DFT results

We ran r²SCAN on HSE06 geometries on the magnesium-manganese pair (MgGa–MnGa) in α-gallium nitride (charge 0, spin 3/2, about Cs symmetry, nucleus: Ga with 4 N at 1.94 to 1.98 Å, 3.17 Å from the atom with the most spin, mean of 2 alike) and found that its ⁶⁹Ga quadrupole coupling constant is 8.90 MHz and its net spin within the atom's Voronoi cell is 0.006 electrons. When an O atom (bonded to 2 In and 2 Zn; 3.42 Å from the defect) at an O vacancy with one H 3.3 Å away (charge -1; as H on metal; the missing O was bonded to 2 In and 2 Zn; the metals nearest to the vacant site are In at 1.6 Å, Zn at 1.8 Å, Zn at 2.0 Å, Zn at 2.3 Å and Zn at 3.6 Å) in amorphous phase of In-Ga-Zn-O with 5:1:6 cation stoichiometry is calculated with r²SCAN (remark: such values missed their lab check; a learned potential made the glass; it may ionize in a larger cell; metals trap two of the electrons, and in HSE06 such forms are almost never as stable as charge +1), the oxygen-17 quadrupolar coupling C_Q is 1.14 MHz and the EFG tensor asymmetry is 0.78. We ran r²SCAN+rVV10 on the reaction Si-CH3 + H2S → Si-SH + CH4 of one molecule with one Si-CH3 bond in organosilicate glass (SiCOH) with one methyl group to three Si (modelled as Si30C10O55H30) (at one 1.84 Å bond picked for a low product, with the attacked Si bonded to 3 O and 1 C, and the leaving C to 3 H and 1 Si at angles of 110°, 111° and 112° to the bond) (remark: the glass is a bond-switching model) and found that its zero-point energy correction to the pre-reaction complex energy (relative to the free gas and the empty glass) is 0.04 eV, its zero-point energy correction to the transition-state energy relative to the free gas and the empty glass is 0.02 eV and its ΔE_ZPE for the reaction of the free gas with the empty glass, with the by-product removed to the gas phase is 0.07 eV. We ran HSE on a Zn vacancy with added H near the interface of amorphous Al2O3 on ZnO(11-20) (2.3 Å into the ZnO from interface 1) (remark: one site in one model; this method missed its lab check) and found that its Fermi-contact term A_iso for O-17, atom of highest spin density, q = 0 is -64.7 MHz. When one impact of a neutral 25 eV Ar atom on Cl-saturated (2×1) dimer surface of Si(100), one Cl per dimer atom, after 6.8 nm⁻² of Cl→F exchange (normal incidence, aim point 0.1 Å from the highest-lying Si, line–atom distances 0.59 Å (F, 1.5 Å above top) and 0.10 Å (Si, at top), 0 K slab, at the peak of the force on the projectile) is calculated with PBEsol on r²SCAN geometries (remark: not checked against measurements; one trajectory, not a mean), the system potential energy measured from that of the unperturbed target and the free projectile is 8.01 eV. When a Sn atom (in C6H18N3Sn; bonded to 3 N, and to N of the surface) of the adsorbed product of the step N-H* + Sn(NMe2)4 → N-Sn(NMe2)3* + HNMe2 on α-cristobalite SiO2(101) with 4.9 NH2 per nm² (coverage 0.61 per nm²) is calculated with PBEsol ΔSCF on r²SCAN+rVV10 geometries (remark: its lab check passed, but had no case like this; one of several forms of this termination; the surface is metastable, as it has a lower form; its calibration, in a metal, may not carry over; the product may have lower forms), the Sn 3d5/2 BE (vs. E_vac of the adsorbate-free surface, one-point calibration to experiment) is 490.56 eV. When the reaction Mo((CH3)3CN)2Cl2* → Mo(CH3C(CH2)(CH3)N)((CH3)3CN)Cl2* + H* on Mo(110) precovered with 9.1 CO per nm² (cell cross-section 1.75 nm^2) is calculated with rev-vdW-DF2 (remark: this method missed its lab check on clean surfaces' barriers; the surface itself rearranges; the layer rearranges into a higher form than its reference, and a lower one may exist), the transition-state destabilisation relative to the clean surface, both energies referenced to the gas (positive = less stable) is 3.20 eV. We ran r²SCAN+rVV10 on Ru_6/ML-MoTe2 (ML = monolayer) (most stable structure located, not reacted with the substrate) (remark: this method missed its lab check; rests on an intact structure that is metastable against reacting with the surface; its magnetic state differs between methods) and found that its energy per metal atom referenced to the bulk phase of the metal is 2.63 eV, its average energy per atom needed to remove all atoms of the cluster from the surface to vacuum as free atoms is 4.04 eV, its fragmentation energy into adsorbed clusters of 4 and 2 atoms is 3.24 eV and its fragmentation energy into adsorbed clusters of 3 and 3 atoms is 3.87 eV. When the adsorbed product of the step N-SiH2Cl* + N2H4 → N-SiH2(NHNH2)* + HCl (earlier: SiH2Cl2 binds at N-H and loses Cl as HCl) on β-Si3N4(0001) with 6.0 NH2 and 6.0 NH per nm² (coverage 0.67 per nm²) is calculated with r²SCAN on r²SCAN+rVV10 geometries (remark: the product may have lower forms), the ΔE_vac relative to the adsorbate-free surface is 0.33 eV. We ran PBEsol with a finer k-mesh on r²SCAN+rVV10 geometries on the short-circuited Ru(0001)/Pca2_1-Hf0.5Zr0.5O2(111)/Ru(0001) heterostructure (6 cation planes thick, ordered alloy, hcp Ru strained to fit the film, abrupt single-domain model, polarization counted from cubic fluorite, with Al in place of the metal of the electrode's first plane at its top interface, at the bottom electrode) (remark: the same calculation in r2SCAN+rVV10 missed its lab check; includes any change in the interface's bonding) and found that its change in electron Schottky barrier height on polarization reversal (P away from minus toward the electrode) is -0.27 eV. We ran r²SCAN+rVV10 on a gain peak (mostly the O-H stretch of OH bonded to Ge) in the infrared difference spectrum (after less before, reacting groups only, field normal to the surface, 20 cm-1 line width) of the step O-H* + SiMe3(NMe2) → O-SiMe3* + HNMe2 on Ge(100)-(2×1) with 0.5 ML OH and 0.5 ML H (one of each on every dimer, OH all on one side of the row) (supercell cross-section 1.3 nm²) (remark: not checked against measurements; the product may have lower forms) and found that its ΔIIR gained per cell (equal-height single line) is 12 km/mol. When C on O's site next to La on Zr's site in monoclinic ZrO2 (P21/c) (charge -1, on the O site with 4 Zr at 2.15 to 2.27 Å, atom: Zr with 6 O at 2.04 to 2.40 Å and 1 C at 2.10 Å, 2.1 Å from the defect) is calculated with r²SCAN, the net Bader charge on Zr in the ground state is 2.47 e and the change in Zr Bader charge relative to the perfect crystal is -0.19 e.